First-principles data

HSE06 predicts that Mg5Al9 (R-3m) has an electronic DOS in a window of about ±0.4 eV centered on the Fermi energy of 0.363 states/eV per atom.
r²SCAN predicts that RbNa4I5 (No. 12) has an average electron effective mass of 0.30 m_0.
optB88-vdW predicts that a neutral Ag vacancy (VAg) in a sheet of AgBrCl (36 atoms per supercell) (remark: doubtful) has a vacuum work function of 6.31 eV.
LDA gives SrCaSi2N2 (P21/m) (remark: doubtful: it includes the strain energy of another functional's geometry) an E_f of -1.01 eV/atom.
r²SCAN gives a neutral Ga-on-Ti antisite (14-fold site) in Ti6Ga2N (P4/mmm) (36-atom cell) an average outward movement of the atoms coordinating the defect site of 0.016 Å and a greatest distance moved by any host atom of 0.123 Å.
PBEsol gives a neutral Co-on-Pd antisite (next to 4 Fe, 6 Ni and 2 Pd) in Fe3CoPd2Ni6 (Pm) (24-atom cell) an electronic DOS in a window of about ±0.4 eV centered on the Fermi energy of 0.822 states/eV per atom, a spin polarisation in the vicinity of the Fermi level of -55.58 %, a net spin magnetization integrated over the cell of 30.58 Bohr magnetons and a maximum local spin moment of 2.910 Bohr magnetons.
MS-PBEl gives Hf at the Al position (HfAl) in B2 cobalt aluminide (No. 221) (doped with 3.7% hafnium) an electronic DOS in a window of about ±0.4 eV centered on the Fermi energy of 0.500 states/eV per atom.
PBEsol predicts that Co at the Mn position (CoMn) in TiMnRuSn (No. 216) (site fraction 1/8) has a lattice constant a of 6.140 Å, a mean dopant-site bond length (CN = 8) of 2.664 Å and a relative change in volume per atom of -0.308 %.
r²SCAN gives Cu at the vanadium position (Cu_{V}) in VRh3 (No. 221) (site fraction 1/8) a substitution energy of 1.76 eV.
PBEsol predicts that a (001) slab of Zr3Al2O (No. 213) (d_slab = 7.3 Å) has an electronic DOS in a window of about ±0.2 eV centered on the Fermi energy of 0.695 states/eV per atom.
PBEsol predicts that a (100) slab of K2CdGeO4 (No. 82) (d_slab = 11.8 Å) has an ionisation energy of 5.61 eV.
r²SCAN predicts that a neutral In vacancy (VIn) (site 3 of 3) in Ag2In (No. 187) (48 atoms per supercell) has an average outward movement of the atoms coordinating the defect site of -0.046 Å and a greatest distance moved by any host atom of 0.092 Å.
r2SCAN+D3(BJ) predicts that SiGe3S4 (No. 5) has a calculated band gap Eg of 0.41 eV.
PBEsol predicts that a (110) slab of VMnFeAl (No. 216) (d_slab = 8.0 Å) (remark: doubtful) has a vacuum work function of 4.84 eV.
LDA+SOC predicts that a two-dimensional crystal of SbSe2 (No. 12) (thickness of 2 layers) has an ionisation energy of 5.06 eV.
HSE06 predicts that a (010) slab of ScInAl2N4 (No. 12) (d_slab = 4.6 Å) (remark: doubtful: the run may have ended in a false, metastable or unconverged electronic or spin state) has a vacuum work function of 4.32 eV.